DFT results

Crystal, Case, Theory, Remark, "Root-mean-square matrix element for hole scattering by dopants, multiplied by the cell volume, at wavevector transfer 0.48 Å⁻¹ and 0.17 eV from the band edge [eV Å³]"
InAlP2 (P-4m2) doped with cadmium to 3.4×10²⁰ cm⁻³ (3.12% of the aluminum sites), "non-SOC calculation, ordered alloy host at its undoped r2SCAN lattice constants, periodic neutral impurity array", r²SCAN, not checked against measurements, 160